{"formula": "Cs3Al11O18", "sg": "P21/m", "xc": "r2SCAN+rVV10", "net magnetic moment μ [Bohr magnetons per atom]": 0.0}
{"formula": "Mg2Co2SnGe", "sg": "P4/nmm, tetragonal", "xc": "DFT (r2SCAN)", "bulk modulus K [GPa]": 77}
{"formula": "Ca2HfO4", "sg": "Pbam", "case": "(111) surface", "xc": "DFT (r2SCAN)", "surface energy per unit area [J m-2]": 1.2}
{"formula": "YBi2Mn3O11", "sg": "Pn-3, cubic", "xc": "hybrid DFT (HSE06)", "formation energy per atom [eV/atom]": -1.7}
{"formula": "LiCaYMg3N4", "sg": "P1, triclinic", "xc": "r2SCAN+rVV10", "V/N [Å³/atom]": 12}
{"formula": "Mg3Rh2F12", "sg": "P-421m, tetragonal", "case": "(001) surface plane", "xc": "DFT (r2SCAN)", "intramolecular bond distance in adsorbed CO [Å]": 1.122}
{"formula": "Cd4S3Cl2", "sg": "I-4m2, tetragonal", "xc": "r2SCAN+rVV10", "formation energy per atom [eV/atom]": -1.0}
{"formula": "Be15PtSe16", "sg": "C2/m", "xc": "r2SCANh", "formation energy per atom [eV/atom]": -0.4}
{"formula": "Sc3GeS2", "sg": "P6322, hexagonal", "case": "(11-20) surface plane", "xc": "DFT (r2SCAN)", "adsorption energy of the undissociated NH3 molecule with the r²SCAN meta-GGA [eV]": -1.26}
{"formula": "Rb2CoSi3O9", "sg": "P63/m, hexagonal", "xc": "DFT (r2SCAN)", "V/N [Å³/atom]": 13}
{"formula": "GeSiS3", "sg": "P21/c, monoclinic", "case": "(010) surface plane", "xc": "DFT (r2SCAN)", "surface energy per unit area [J m-2]": 0.1}
{"formula": "calcia", "case": "(100) surface plane, atoms: relaxed in HSE06, against: Si", "xc": "HSE06, as a correction to r2SCAN+rVV10", "IP_HSE06 [eV]": 5.05, "EA (HSE06) [eV]": -0.26, "experimental value": "CaO (Fm-3m): electron affinity 0.8 eV (approximate)"}